Computed values

At the r2SCAN level, MoPbO4 [#198] shows a highest zone-centre vibration of the computed cell of 933.9 cm⁻¹.